Simulation summary

transition-state theory on rev-vdW-DF2//r2SCAN+rVV10 predicts that bis(ethylcyclopentadienyl)ruthenium adsorbed on a full inhibitor layer of 1,3-diisopropylimidazol-2-ylidene (bound by IiPr → C9H15N2* + ½ H2; 1.9 per nm²), less one molecule per cell, on bare Ru(0001) (1.57 nm² cell) (remark: not checked against measurements; with estimated vibrations) has an Arrhenius E$_{des}$ for intact molecular desorption at 250 °C of 0.75 eV, a log10 k$_{des}$ (k$_{des}$ in s⁻¹) for desorption of the intact molecule at 150 °C of 9.5, a log10 k$_{des}$ (k$_{des}$ in s⁻¹) for desorption of the intact molecule at 250 °C of 11.3 and a log10 k$_{des}$ (k$_{des}$ in s⁻¹) for desorption of the intact molecule at 350 °C of 12.4.
transition-state theory on r2SCAN+rVV10 gives the reaction [C5H5N]* + Ru(tmm)(CO)3 → [C5H5N]Ru(tmm)(CO)2* + CO (Ru(tmm)(CO)3 = tricarbonyl(trimethylenemethane)ruthenium) at a full inhibitor layer of pyridine (bound by pyridine → C5H4N* + H*; 2.0 per nm²), less one molecule per cell, on amorphous MoO$_3$ slab with a surface OH density of 4.1 per nm², modeling the native oxide on molybdenum (1.46 nm² supercell, gas pressure 10 Pa) (remark: not checked against measurements; a structure isn't fully relaxed; from a constrained structure, not a true saddle; one patch of a glass that a learned potential made; with estimated vibrations) a log10 of the prefactor of the reaction from the adsorbed state in s⁻¹ at 250 °C of 13.2 and a log10 of the forward rate constant from the adsorbed state (s⁻¹) at 250 °C of -10.9.
transition-state theory on r2SCAN+rVV10 predicts that the reaction [C8H18O3P]* + Mo(CO)6 → [C8H18O3P]Mo(CO)5* + CO at a full inhibitor layer of octylphosphonic acid (bound by OctPO3H2 + OH* → PC8H18O3* + H2O; 4.1 per nm²) on a-SiO$_2$ (4.1 OH/nm²) (1.45 nm² supercell, gas pressure 10 Pa) (remark: not checked against measurements; a higher saddle may lie on the way; one patch of a glass that a learned potential made; the slab has a lower form; with estimated vibrations) has an Arrhenius E$_a$ of the reaction from the adsorbed state at 250 °C of 3.14 eV, a log10 of the prefactor of the reaction from the adsorbed state in s⁻¹ at 250 °C of 12.1, a log10 of the forward rate constant from the adsorbed state (s⁻¹) at 250 °C of -18.1, a log10(k$_{rev}$/s⁻¹) at 250 °C of 12.5 and a log10 of the reactive uptake coefficient at 250 °C of -30.8.
optB88-vdW//r2SCAN+rVV10 predicts that the reaction O-H* + MoCl5 → O-MoCl4* + HCl at a full inhibitor layer of FC6H4NH2 (bound by FC6H4NH2 + OH* → C6H5NF* + H2O; 3.6 per nm²) on amorphous Al2O3 with 7.2 OH per nm² (1.11 nm² cell) (remark: not checked against measurements; from a constrained structure, not a true saddle; one patch of a glass that a learned potential made; the adsorbed precursor is ionized, so this holds only at about one per cell; the slab has a lower form) has an activation energy E$_a$ referenced to the adsorbed state of 1.64 eV.
transition-state theory on HSE06-D3(BJ)//r2SCAN+rVV10 predicts that tricarbonyl(2,3-dimethylbutadiene)ruthenium adsorbed on Si(110), with one H on each top Si atom (1.25 nm² cell, gas at 10 Pa) (remark: not checked against measurements) has a log10 of the fractional coverage of physisorbed or chemisorbed intact molecules in equilibrium with the gas at 250 °C, not counting reactions of -9.4.
transition-state theory on HSE06-D3(BJ)//r2SCAN+rVV10 gives the reaction O-H* + Mo(NtBu)2(NMe2)2 → O-Mo(NtBu)(NHtBu)(NMe2)2* (Mo(NtBu)2(NMe2)2 = bis(tert-butylimido)bis(dimethylamido)molybdenum) on a-HfO$_2$ (6.7 OH/nm²) (2.39 nm² supercell, gas pressure 10 Pa) (remark: r2SCAN+rVV10 missed its lab check on sticking probabilities; one patch of a glass that a learned potential made; the product can fall back, so it assumes a further step that takes 1 s; with estimated vibrations) a log10(r$_{net}$ / s⁻¹) per site at 150 °C, competing reactions neglected of 2.8, a log10(r$_{net}$ / s⁻¹) per site at 250 °C, competing reactions neglected of -0.9, a log10(r$_{net}$ / s⁻¹) per site at 350 °C, competing reactions neglected of -3.9 and a log10(r$_{net}$ / s⁻¹) per site at 450 °C, competing reactions neglected of -6.1.
r2SCAN+rVV10 predicts that the reaction C2H3O2* + H2 → AcOH + H* at a full inhibitor layer of acetic acid (bound by AcOH → C2H3O2* + ½ H2; 6.8 per nm²) on Co (0001), bare (1.47 nm² supercell) (remark: this method missed its lab check on layers' densities and losses) has a TS energy relative to separated reactants of 0.25 eV, a highest energy barrier from a minimum lying on the path itself of 0.56 eV and a ΔE$_r$ for forming the adsorbed products from the non-interacting reactants of -0.21 eV.
transition-state theory on optB88-vdW//r2SCAN+rVV10 predicts that AlCl3 adsorbed on a full inhibitor layer of aniline (bound by aniline → C6H6N* + ½ H2; 2.6 per nm²) on bare Mo(110) (1.54 nm² cell) (remark: not checked against measurements; with estimated vibrations) has an Arrhenius E$_{des}$ for intact molecular desorption at 250 °C of 1.68 eV, a log10 k$_{des}$ (k$_{des}$ in s⁻¹) for desorption of the intact molecule at 150 °C of -3.1, a log10 k$_{des}$ (k$_{des}$ in s⁻¹) for desorption of the intact molecule at 250 °C of 0.7 and a log10 k$_{des}$ (k$_{des}$ in s⁻¹) for desorption of the intact molecule at 350 °C of 3.3.